DFT results

Au2Ba8GaRh (Cmmm); r2SCAN; ρλ along the worst axis 51.9 ×10⁻¹⁶ Ω m²
RhSi2Sr (P2_1/m); r2SCAN; ρλ along the worst axis 49.7 ×10⁻¹⁶ Ω m²
CeTc4P2 (Cmmm); r2SCAN; electric field gradient (EFG) Vzz at phosphorus nuclei 6.32 ×10²¹ V/m²; P quadrupolar asymmetry parameter ηQ 0.17
Au2In2Pd (R-3m); r2SCAN; absolute value of the nuclear quadrupole coupling constant of indium 136 MHz; In NQR frequency ν_NQR (highest line) 22.7 MHz
Li8Sb2Se (Immm); r2SCAN; Li–Se nearest-neighbor distance 2.54 angstrom; NN Li–Li separation 2.67 angstrom; Li–Sb nearest-neighbor distance 2.81 angstrom
AuBaGaPdSn (P4/nmm); r2SCAN; L* 82; a* coordinate in CIELAB color space 2; b* 12; CIELAB chroma C* 12
Cs3Na2SnP3 (Cmce); r2SCAN+rVV10; E_f -0.6 eV per atom
ClF3Fr (I4/mmm); r2SCAN; E above hull 4 meV atom⁻¹; crystal density 4.89 g/cm³; SOC-corrected formation energy -1.625 eV per atom
CoRu5V6 (Immm); r2SCAN; net magnetization 0.5 Bohr magnetons per atom
CuPt5 (Cmmm); r2SCAN; second-order elastic constant C44 99.0 GPa; second-order elastic constant C55 108 GPa; second-order elastic constant C66 87.0 GPa
BaCoEr2O5 (Pnma); r2SCAN+U; avg. Bader vol. (Ba) 22.4 Å^3; avg. Bader vol. (Er) 12.2 Å^3; avg. Bader vol. (Co) 9.6 Å^3; avg. Bader vol. (O) 12.9 Å^3
AlFeMnTi (F-43m); r2SCAN; second-order elastic constant C11 165 GPa; second-order elastic constant C12 84.8 GPa; second-order elastic constant C44 97.8 GPa